DFT results

Hf4Zr8AgAu3 intermetallic [I4/mmm, tetragonal] was studied in r²SCAN, where its calculated band gap equals 0.00 eV.